Calculated properties

| Formula | Symmetry | Theory | Result |
|---|---|---|---|
| monoclinic NaTl₂In₃Br₆ | C2/m | r2SCAN+rVV10 | hole effective mass m_h* at 3° to the [101̄] axis 0.45 m0; hole effective mass m_h* at 5° to the [101] axis 1.5 m0; hole eff. mass (b direction) 4.5 m0 |
| monoclinic La₃Pd₂In₃ | C2/m | r2SCAN | average volume per atom 27 Å³/atom |
| NiPt2 | I4/mmm | r2SCAN | density of states at the Fermi energy 0.75 per eV per atom |
| Ba3In2PuO9 | P-3m1 | r2SCAN | electron eff. mass (ab plane) 20 m0; m_e* along c 20 m0 |